transition-state theory on r²SCAN+rVV10 predicts that the reaction O-H* + Ru(dmpd)2 → O-Ru(dmpd)* + Hdmpd (Ru(dmpd)2 = bis(2,4-dimethylpentadienyl)ruthenium) on native oxide of tungsten, modeled as amorphous WO₃ with 4.1 OH per nm² (supercell area 1.46 nm², p_gas = 10 Pa) (remark: not checked against measurements; one patch of a glass that a learned potential made) has an Arrhenius activation energy of the gaseous product's desorption step, 250 °C of 0.99 eV, a log10 of the frequency factor for desorption of the gaseous product in s⁻¹ at 250 °C of 19.9 and a log10(k_des/s⁻¹) of the gaseous product at 250 °C of 10.4.

transition-state theory on ωB97M-V//r²SCAN+rVV10 gives the reaction [C4H9O3P]H* + Hf(MeCp)2Me(OMe) → [C4H9O3P]Hf(MeCp)2(OMe)* + CH4 (Hf(MeCp)2Me(OMe) = methoxo(methyl)bis(methylcyclopentadienyl)hafnium) at a full inhibitor layer of butylphosphonic acid (bound by BuPO3H2 + OH* → PC4H10O3* + H2O; 3.4 per nm²) on a-SiO₂ (4.1 OH/nm²) (supercell area 1.45 nm², p_gas = 10 Pa) (remark: not checked against measurements; a spectator ligand has slipped on or left its metal; one patch of a glass that a learned potential made; the separated products may be too high; the slab has a lower form; with estimated vibrations) an Arrhenius activation energy of the gaseous product's desorption step, 250 °C of 0.87 eV and a log10(k_des/s⁻¹) of the gaseous product at 250 °C of 6.2.

transition-state theory on HSE06-D3(BJ)//r²SCAN+rVV10 predicts that the reaction Mo(CO)6 → Mo(CO)5* + CO on AlN(0001), with NH2 on three in four of the top Al atoms and NH3 on the rest (1.00 nm² cell, gas at 10 Pa) (remark: not checked against measurements; the polar slab has an unscreened field) has an Arrhenius activation energy of the gaseous product's desorption step, 250 °C of 0.12 eV and a log10(k_des/s⁻¹) of the gaseous product at 250 °C of 12.6.

transition-state theory on rev-vdW-DF2//r²SCAN+rVV10 gives the reaction [C2H5O]* + Mo(PhEt)2 → [C2H5O]Mo(PhEt)* + PhEt (Mo(PhEt)2 = bis(ethylbenzene)molybdenum) at a full inhibitor layer of ethanol (bound by EtOH → C2H5O* + ½ H2; 6.7 per nm²), less one molecule per cell, on TiN(100) (clean surface) (supercell area 1.78 nm², p_gas = 10 Pa) (remark: not checked against measurements; the separated products may be too high; with estimated vibrations) an Arrhenius activation energy of the gaseous product's desorption step, 250 °C of 0.39 eV and a log10(k_des/s⁻¹) of the gaseous product at 250 °C of 12.4.

transition-state theory on rev-vdW-DF2//r²SCAN+rVV10 predicts that the reaction NH2* + FC6H4NH2 → C6H5FN* + NH3 on amorphous Si₃N₄ surface with 4.3 NH₂ nm⁻² and 4.3 NH nm⁻² (supercell area 1.16 nm², p_gas = 10 Pa) (remark: not checked against measurements; its edge-sharing tetrahedra may be unusually reactive; one patch of a glass that a learned potential made; the slab has a lower form; with estimated vibrations) has an Arrhenius activation energy of the gaseous product's desorption step, 250 °C of 0.47 eV and a log10(k_des/s⁻¹) of the gaseous product at 250 °C of 11.7.

transition-state theory on rev-vdW-DF2//r²SCAN+rVV10 predicts that the reaction OH* + FC6H4NH2 → C6H5FN* + H2O on a-Al₂O₃ (7.2 OH/nm²) (supercell area 1.11 nm², p_gas = 10 Pa) (remark: not checked against measurements; one patch of a glass that a learned potential made; the slab has a lower form) has an Arrhenius activation energy of the gaseous product's desorption step, 250 °C of 0.34 eV and a log10(k_des/s⁻¹) of the gaseous product at 250 °C of 12.2.

transition-state theory on r²SCAN+rVV10 gives the reaction O-H* + Hf(OiPr)4 → O-Hf(OiPr)3* + iPrOH (Hf(OiPr)4 = tetraisopropoxohafnium) on a-TiO₂ (4.1 OH/nm²) (supercell area 1.46 nm², p_gas = 10 Pa) (remark: not checked against measurements; includes a surface proton's move; one patch of a glass that a learned potential made; the path is probably at a poor site) an Arrhenius activation energy of the gaseous product's desorption step, 250 °C of 0.95 eV, a log10 of the frequency factor for desorption of the gaseous product in s⁻¹ at 250 °C of 17.9 and a log10(k_des/s⁻¹) of the gaseous product at 250 °C of 8.7.

transition-state theory on HSE06-D3(BJ)//r²SCAN+rVV10 predicts that the reaction [C6H6N]* + MoO2Cl2 → Cl* + [C6H6N]MoO2Cl at a full inhibitor layer of aniline (bound by aniline + OH* → C6H6N* + H2O; 4.3 per nm²), less one molecule per cell, on a-InGaZnO₄ (6.9 OH/nm²) (supercell area 1.16 nm², p_gas = 10 Pa) (remark: not checked against measurements; in the adsorbed product the ligand only bridges to the surface; one patch of a glass that a learned potential made; the slab has a lower form; with estimated vibrations) has an Arrhenius activation energy of the gaseous product's desorption step, 400 °C of 1.34 eV and a log10(k_des/s⁻¹) of the gaseous product at 400 °C of 7.9.